DFT results

When a Ga_{Si}-Zr_{Si} pair in quartz (silica) [P3_221] (charge 0, spin 1/2, about C1 symmetry, nucleus: Si with 4 O at 1.60 to 1.62 Å, 4.84 Å from the atom with the most spin) is calculated with PBEsol on HSE06 geometries (remark: HSE06, which gave the structure, may spread the hole too far), the spin-up minus spin-down electron count in the atom's Voronoi cell is 0.000 electrons.
We ran DD-PBE0 on HSE06 geometries on a Nb_{Hf}-N_{i} pair in m-hafnium oxide (charge -1, spin 1/2, about C1 symmetry, nucleus: Nb with 7 O at 2.00 to 2.33 Å and 1 N at 2.10 Å, part of the defect and with the most spin) (remark: not checked against measurements; this charge is never the stable one) and found that its ⁹³Nb quadrupolar coupling constant (CQ) is 68.6 MHz.